Simulation summary

compound	system	theory	remark	harmonic O-H stretch wavenumber [cm-1]	O-H bond length [Å]	Bader charge of H [e]
interstitial H in amorphous In-Si-Zn oxide (In:Si:Zn = 3:1:2)	charge +1, as a hydroxyl whose O is bonded to In at 2.10 Å, In at 2.16 Å, with the next O 1.99 Å from H	DFT-r2SCAN	a learned potential made the glass; this method's wavenumbers just missed their lab check	3424	0.982	0.60
hydrogen interstitial (H_i) in amorphous In-Ge oxide with In:Ge = 5:1	-1 charge state, Ge–OH–In hydroxyl, d(Ge–O) = 1.89 Å, d(In–O) = 2.27 Å, d(H···O) = 2.0 Å to the next O	DFT-r2SCAN	a learned potential made the glass; this method's wavenumbers just missed their lab check	3538	0.975	0.61